| crystal | space group | case | functional | result |
|---|---|---|---|---|
| orthorhombic Si3C2 | Imm2, orthorhombic | P = 15 GPa | DFT (PBE) | density of states within about 0.2 eV of the Fermi level 0.158 states/eV per atom |
| monoclinic NiPt2Fe | P2/m, monoclinic | - | SCAN | density of states within about 0.2 eV of the Fermi level 0.629 states/eV per atom; mean Fermi velocity 4.713 10⁵ m/s; spin polarisation near the Fermi level -46.73 %; largest spin moment on one atom 3.244 μB |
| hexagonal FeZr6Te2 | P-62m, hexagonal | (0001) biaxial strain, ε = -1.5% | MS2 | density of states within about 0.2 eV of the Fermi level 0.897 states/eV per atom |
| orthorhombic ZnPtSr | Ima2, orthorhombic | (001) biaxial strain, ε = +0.8% | DFT (PBE) | density of states within about 0.2 eV of the Fermi level 0.423 states/eV per atom; energy relative to the unstrained cell 0.728 meV/atom; mean in-plane stress, positive in tension 0.850 GPa |
| tetragonal NbCrN2 | P4/mmm, tetragonal | - | DFT (PBEsol) | density of states within about 0.2 eV of the Fermi level 0.449 states/eV per atom; mean Fermi velocity 6.072 10⁵ m/s; spin polarisation near the Fermi level 2.93 %; largest spin moment on one atom 2.106 μB |
| NiAs-type platinum monobismuthide | - | - | r2SCAN meta-GGA | density of states within about 0.2 eV of the Fermi level 0.439 states/eV per atom; mean Fermi velocity 9.347 10⁵ m/s |
| hexagonal NiAgFe6 | P-6m2, hexagonal | - | LDA (VWN) | density of states within about 0.2 eV of the Fermi level 1.583 states/eV per atom; spin polarisation near the Fermi level 25.13 %; largest spin moment on one atom 1.531 μB |
| trigonal ZrHfCN | P3m1, trigonal | -1.2% uniaxial deformation along [1-100] | DFT (PBEsol) | density of states within about 0.2 eV of the Fermi level 0.310 states/eV per atom; mean Fermi velocity 5.184 10⁵ m/s; energy relative to the unstrained cell 2.389 meV/atom; uniaxial stress, positive in tension -5.111 GPa |
| orthorhombic Ag2La | Imma, orthorhombic | (010) biaxial strain, ε = +1% | PBEsol+D3(BJ) | density of states within about 0.2 eV of the Fermi level 0.843 states/eV per atom |
| orthorhombic ruthenium diboride | Pmmn, orthorhombic | -2.4% uniaxial deformation along [100] | DFT (PBE) | density of states within about 0.2 eV of the Fermi level 0.206 states/eV per atom; energy relative to the unstrained cell 6.725 meV/atom; uniaxial stress, positive in tension -10.46 GPa |
| rhombohedral MoW | R-3m, rhombohedral | - | WC | density of states within about 0.2 eV of the Fermi level 0.779 states/eV per atom |
| hexagonal NbTiN2 | P-6m2, hexagonal | +3% uniaxial deformation along [0001] | optB88-vdW | density of states within about 0.2 eV of the Fermi level 0.456 states/eV per atom; mean Fermi velocity 3.395 10⁵ m/s; energy relative to the unstrained cell 15.86 meV/atom; uniaxial stress, positive in tension 16.63 GPa |